First-principles data

## 2H-MoSe2 (space group P63/mmc) with Fe replacing 4.17% of the Mo atoms (6.7×10²⁰ cm⁻³), bulk vdW solid, neutral dopant array, undoped-host lattice parameters from r2SCAN+rVV10, site point group mm2, SOC off
LAK on r2SCAN+rVV10 geometries results
remark: not checked against measurements; another form is close in energy, and other methods may prefer it
mean energy of the minority-spin Fe d level in the conduction band relative to the VBM: 1.23 eV
minority-spin Fe d resonant band minimum in the conduction band relative to the VBM: 0.75 eV
top of the minority-spin-channel Fe d band inside the conduction band, referenced to the VBM: 1.91 eV
filling of the minority-spin CB level with Fe d character: 0.0 %
share on Fe of the minority-spin Fe d level in the conduction band: 44 %

## short-circuited TiN(111)/Hf0.5Zr0.5O2(001)/TiN(111) capacitor with a polar Pca2_1 film and Ti-terminated electrodes, 8 cation planes thick, ordered alloy, rock-salt TiN strained to fit the film, single domain, polarization counted from cubic fluorite, with Ga in place of all the outermost cations and 1/2 O removed for each outermost cation at its top interface, polarized away from the top interface, planes counted from the interface that the polarization points away from
r2SCAN+rVV10 results
remark: not checked against measurements; an interface reacted; the film became distorted at an interface
mean net Bader charge on the cations of cation layer 7: 2.55 e
mean net Bader charge on the cations of cation layer 8: 2.00 e

## vacancy on the Ga site near the interface of HfO2 and GaAs (110), 3.3 Å into the GaAs from interface 2, the lower (110) face of GaAs against HfO2, at a site bonded to 4 As, Fermi level at the VBM of GaAs, against α-Ga
HSE06 results
remark: one site in one model; the defect moves or rebonds away from this site; not converged with the cell's size; a hybrid's energy for a metal is a doubtful reference; not checked against measurements
formation energy, charge state +3: 2.60 eV

## monoclinic hafnium dioxide (P2_1/c), Ti replacing Hf paired with F replacing O, charge 0, spin 1/2, on the O site with 3 Hf at a mean 2.08 Å, about C1 symmetry, nucleus: O with 1 Ti at 2.00 Å and 2 Hf at 2.04 to 2.11 Å, 2.0 Å from the atom with the most spin
HSE06 results
smallest-magnitude principal value of the ¹⁷O hyperfine tensor: 2.36 MHz
intermediate-magnitude principal value of the ¹⁷O hyperfine tensor: 5.59 MHz
¹⁷O HFC principal value Aii (greatest in magnitude): 5.94 MHz
A_iso^core(¹⁷O): -0.76 MHz

## the aqueous cleavage of the Ga-As bond of Ga(OH)2(H2O)-AsH2 (a cluster model of GaAs) by water, 1 further explicit water, in pure water, hydrolysis
PBE0-D3(BJ)/SMD//B3LYP-D4 results
remark: this method missed its lab check; includes the metal's uptake of water; the metal may hold too few waters
free-energy barrier height of TS2 vs. free reactants (Ga–O made, Ga–As broken), 25 °C: 47.5 kJ mol⁻¹

## m-zirconium oxide, Pb replacing Zr, charge -1, spin 1/2, about C1 symmetry, nucleus: O with 3 Zr at 2.13 to 2.21 Å and 1 Pb at 2.31 Å, 2.31 Å from the atom with the most spin
HSE06 results
remark: this charge is never the stable one
site-projected net spin of p character (PAW sphere): 0.085 electrons

## the reaction MoBr* → Mo* + Br* on Mo/Si-terminated tetragonal MoSi2(110)
harmonic transition-state theory on optB88-vdW//rev-vdW-DF2 results
remark: the same calculation in rev-vdW-DF2 missed its lab check on barriers; the saddle has no imaginary mode on a rigid slab
log10 kf(200 °C) in s⁻¹: 3.8
log10 kf(300 °C) in s⁻¹: 5.3
log10 kf(400 °C) in s⁻¹: 6.4
base-10 logarithm of the per-site reverse rate constant in s⁻¹ at 300 °C and unit coverages: 10.7

## amorphous In-Ga-Zn oxide (In:Ga:Zn = 2:3:1), Zn atom (bonded to 4 O; 3.48 Å from the defect) at an O vacancy holding one H (charge +1; as H on metal; the missing O was bonded to 2 Ga and 1 Zn; nearest metals Ga at 1.7 Å, Ga at 1.7 Å, Zn at 2.6 Å, Ga at 3.5 Å and Zn at 3.5 Å)
r2SCAN results
remark: such values missed their lab check; a learned potential made the glass; includes a lasting rearrangement of the glass
⁶⁷Zn quadrupole coupling constant (C_Q): 12.0 MHz
η (EFG): 0.81

## c-boron monoarsenide, Ni replacing B, total magnetization (μB): 3 for q = 0, 2 for q = -1
HSE06 results
configuration-coordinate difference ΔQ between the q = 0 and q = -1 equilibrium geometries: 2.02 amu^½ Å
largest single-atom relaxation between charge states 0 and -1: 0.14 Å

## a-InGaZnO (In:Ga:Zn = 1:4:1), O atom (bonded to 1 Ga and 2 Zn at 1.81 to 1.94 Å), melt-quench model no. 6, without defects
LAK on r2SCAN geometries results
remark: such values missed their lab check; a learned potential made the glass
oxygen-17 quadrupolar coupling C_Q: 4.01 MHz

## P-on-Si substitution at the tetragonal-MoSi2(110)/TiN(001) coincidence interface, interfacial solute density of one atom per 1.06 nm², 6:12 surface cells in coincidence at 1.7°, TiN side strained by 2.7% and -3.8%
PBEsol results
remark: the same calculation in r2SCAN missed its lab check; an idealized interface, with no sites tried inside the TiN
change in Griffith work of interfacial separation per solute atom (Rice-Wang, negative if embrittling), solute on the TiN fracture surface: 2.04 eV

## amorphous Ga-Zn oxide (Ga:Zn = 5:1), O atom (bonded to 2 Ga and 1 Zn; 3.94 Å from the defect) at an O vacancy holding two H (charge +2; as one H on metal and a hydroxyl; the missing O was bonded to 3 Ga; nearest metals Ga at 1.8 Å, Ga at 2.0 Å, Ga at 2.2 Å, Ga at 3.1 Å and Zn at 3.6 Å)
r2SCAN results
remark: not checked against measurements; a learned potential made the glass; without the cell's charged background, about 0.2 eV higher per unit of positive charge; with the core hole its sign may differ
initial-state ΔBE(O 1s) vs. the O mean in the defect-free film: 0.02 eV
initial-state oxygen 1s core-electron binding energy minus that of the same atom without the defect: -0.04 eV

## IrAl3 (P6_3/mmc), Na3As-type phase, stretched in the [0001] direction under uniaxial stress conditions
r2SCAN results
shortest interatomic distance d(Ir–Al) at the highest stress for pairs that were neighbours before straining: 2.43 Å
largest separation of initially neighbouring iridium and aluminum atoms at the highest stress reached: 3.02 Å
d_min(Al–Al) at peak stress (neighbor pairs of the unstrained lattice): 2.82 Å
maximum Al-Al distance at maximum stress among pairs that are neighbors at zero strain: 2.90 Å

## amorphous In-Ga-Zn oxide (In:Ga:Zn = 4:1:1), In atom (bonded to 6 O at 2.10 to 2.40 Å), defect-free, quenched sample 5
LAK on r2SCAN geometries results
remark: such values missed their lab check, which had only other elements; a learned potential made the glass
¹¹⁵In quadrupole coupling C_Q (eQV_zz/h): -113 MHz

## MgZn7Se8 (F-43m), Ga replacing Mg, alloy with an ordered atomic arrangement
DD-RSH-CAM results
remark: a charge may not be stable; this method missed its lab check
(+/-) charge transition level above the VBM: 3.16 eV
(+/-) charge transition level below the CBM: 0.04 eV

## amorphous Al2O3 capped with amorphous ZrO2, O atom (bonded to 3 Zr at 2.11 to 2.23 Å; 4.4 Å from the defect's centre; 3.6 Å into the amorphous ZrO2 from the other interface) at an O vacancy (charge 0; 4.1 Å into the amorphous ZrO2 from the interface) in a stack
r2SCAN ΔSCF on HSE06 geometries results
remark: atoms' shifts narrowly missed their lab check; one small model of the interface; includes a wider rearrangement of the stack
O 1s core-electron binding energy shift (ΔCEBE), zeroed at the interior average of the amorphous ZrO2 film without the defect: -0.19 eV

## a-InGaZnO (In:Ga:Zn = 2:1:3), O atom (bonded to 1 In, 1 Ga and 2 Zn; 3.45 Å from the defect) at an O vacancy (charge 0; the missing O was bonded to 2 In and 1 Zn; nearest metals In at 1.7 Å, In at 2.2 Å, Zn at 2.4 Å, In at 3.0 Å and In at 3.1 Å)
LAK on r2SCAN geometries results
remark: such values missed their lab check; a learned potential made the glass
oxygen-17 quadrupolar coupling C_Q: 2.30 MHz

## gallium zinc oxide (amorphous, 1 Ga per 1 Zn), O atom (bonded to 2 Ga and 1 Zn; to 2 Ga and 2 Zn without the defect; 1.68 Å from the defect) at an O vacancy holding one H (charge -1; as H on metal; the missing O was bonded to 1 Ga and 2 Zn; nearest metals Zn at 1.5 Å, Zn at 2.1 Å, Ga at 2.7 Å, Ga at 2.9 Å and Ga at 3.4 Å)
r2SCAN results
remark: such values missed their lab check; a learned potential made the glass; metals trap two of the electrons
oxygen-17 quadrupolar coupling C_Q: 4.70 MHz
η (EFG): 0.36

## NH2- and NH-containing a-Si3N4 in a rearranged atomic configuration, one impact of a neutral 25 eV He atom, along the surface normal, aiming point 0.1 Å from the uppermost Si atom, trajectory missing H 0.7 Å above the top by 0.60 Å and N at the top by 0.66 Å, 0 K slab, depth d > 0 below the host's highest atom, d < 0 above it
r2SCAN molecular dynamics results
remark: one trajectory, not a mean; a learned potential made the glass
E_kin,slab(t = 10.8 fs): 6.22 eV
E_kin,slab(t = 13.3 fs): 6.20 eV
E_kin,slab(t = 23.3 fs): 6.57 eV
E_kin,slab(t = 32.9 fs): 4.71 eV
E_kin,slab(t = 44.9 fs): 3.34 eV
E_kin,slab(t = 54.5 fs): 4.83 eV

## dicobalt hexacarbonyl tert-butylacetylene adsorbed on hydroxylated rutile SnO2(110), with 4.7 terminal OH and 4.7 bridging OH per nm², non-dissociative adsorption, θ = 0.78 nm⁻²
rev-vdW-DF2//r2SCAN+rVV10 results
remark: not checked against measurements; depends on the slab's thickness
adsorption energy, negative when adsorption is favourable: -0.74 eV

## a bilayer of ZrSSe (Se-Zr-S from the bottom) on SnSe2 midway between AbC AcB and AbC BaC stacking, sites lettered from the bottom, anions in capitals, strained to a common lattice
HSE06-D3(BJ) on r2SCAN+rVV10 geometries results
remark: not checked against measurements
dipole potential step (upper vacuum relative to lower vacuum): 57.5 mV

## aqueous-phase silicon–nitrogen bond scission by H2F3⁻ in silicon oxynitride modeled as the Si(OSiH3)3-NHSiH3 cluster, 3 extra explicit H2O, [etchant] = 1 M, associative pathway
r2SCAN-D4/SMD//B3LYP-D4 results
remark: this method missed its lab check
ΔGRC relative to isolated reactants (T = 25 °C): 18.8 kJ mol⁻¹
G_rel of the 1st TS (Si–F formation with 2-fold H transfer, 25 °C, separated reactants as reference): 43.4 kJ mol⁻¹
Gibbs free energy of the first intermediate (adduct) relative to the separated reactants at 25 °C: 21.3 kJ mol⁻¹
Gibbs free energy of the second transition state (H transfer) relative to the separated reactants at 25 °C: 35.1 kJ mol⁻¹
free energy of intermediate 2 (an adduct) with respect to the isolated reactants at 25 °C: -0.4 kJ mol⁻¹
ΔG(TS3, Si–N cleavage) vs. separated reactants at 25 °C: 12.9 kJ mol⁻¹

## Pd2Al3 (P-3m1), Al vacancy defect paired with N at an interstitial site, Al vacancy at Wyckoff 1a
RPBE results
remark: not checked against measurements; a lower pair with a displaced host atom isn't counted; only metastable, as the same atoms are lower as a pair
E_f − E_f,min for N sites, Pd-rich limit bounded by zero native defect formation energy: 1.82 eV
E_f − E_f,min for N sites, Al-rich limit bounded by zero native defect formation energy: 2.96 eV
relative formation energy of N (most stable site = 0) at chemical potentials midway between the two limits: 2.23 eV

## dissociation of adsorbed NH3 into adsorbed NH2 and H on (CH3)3CN-precovered Mo(321) (3.0 (CH3)3CN per nm²), supercell area of 1.67 nm²
optB88-vdW//rev-vdW-DF2 results
remark: the same calculation in rev-vdW-DF2 missed its lab check on clean surfaces' barriers; the layer rearranges into a lower form than its reference; the layer has a lower arrangement that the search missed; counts from the reactant's rearranged layer; the top may be too high, as its layer is in a higher form than the reactant's; the search may have missed a lower arrangement of the layer
ETS − EIS, with the adsorbed reactant as initial state: 0.82 eV